formula & symmetry & theory & result \\
\hline
orthorhombic NiCo2HoB2 & No. 65 & r²SCAN & crystallographic density D$_x$ 9.38 g/cc; decomposition energy (negative if stable) 18 meV atom⁻¹; DOS at the Fermi level 0.22 per eV per atom \\
orthorhombic ScHfTe$_3$ & Imm2 & r²SCAN & root mean square Fermi velocity 5.26 10⁵ m/s; plasma frequency ω$_p$ along a 3.92 eV; plasma frequency ω$_p$ along b 3.41 eV; unscreened plasma frequency along c 2.21 eV \\